Calculated properties

r²SCAN predicts that InGa2AlO6 (R-3) has a lattice constant a of 5.162 Å, a lattice constant c of 13.64 Å, a density of 5.971 g/cm³, a mean distance to the nearest neighbour of 1.927 Å, a shortest distance from O to its first shell of neighbours of 1.899 Å and a longest distance from O to its first shell of neighbours of 2.177 Å.
HSE predicts that ZrRuTe (F-43m) has a formation energy of -0.97 eV/atom.